Simulation summary

TlBr3 (R-3) by r2SCAN+rVV10 → average Tl Bader charge 1.15 e, average Br Bader charge -0.38 e
PtRh3Ca2Si4 (P-4m2) by r²SCAN → CIELAB lightness L* 80, CIE a* 4, b* coordinate in CIELAB colour space 13, colour coordinate C* (CIELAB) 13
Cs2CuAuCl6 (I4/mmm) by r2SCAN+rVV10 → m_e* (DOS) 2.2 m_0, N_C (300 K) 8.3e+19 cm⁻³, E_CB2 − E_CB1 3.32 eV, effective hole mass 0.37 m_0, density of states effective mass of holes 1.3 m_0, effective DOS N_v (T = 300 K) 3.6e+19 cm⁻³
PdYCa2Ba (P4/mmm) by r²SCAN → spectral width of the indefinite-permittivity range 0.00 eV, average interband contribution to Im(ε) in the 800–2500 nm range 31